DFT results

| Formula | System | Functional | Remark | Solution energy (taking up monoclinic TaON and giving off monoclinic ZrO2) [eV per Ta] | Change on doping in the vacuum-level step (face near the dopants minus far face) [eV] |
|---|---|---|---|---|---|
| unsupported (101) nanosheet comprising 6 cationic layers of t-ZrO₂ (P42/nmc) | 1 Ta on Zr sites and 1 N on O sites per 45 Å² cell, outermost cation layer, unterminated, Miller indices referred to a 3.6 × 3.6 × 5.2 Å cell | LDA on r2SCAN+rVV10 geometries | not checked against measurements | 0.489 | -0.09 |